| Crystal | Symmetry | System | Theory | Result |
|---|---|---|---|---|
| Sc4AsTe4 | C2/m | (010) surface, 4.0 Å film | DFT (r2SCAN) | work function 4.13 eV |
| Fe4 Pd1 Pt5 | P4/mmm, No. 123 | Ni-on-Fe substitution (NiFe) (site 2 of 2), 25% Ni | DFT (PBEsol) | density of states within about 0.4 eV of the Fermi level 1.078 states/eV per atom; spin polarisation near the Fermi level -16.76 %; net spin moment of the cell 11.08 μB; largest spin moment on one atom 2.888 μB |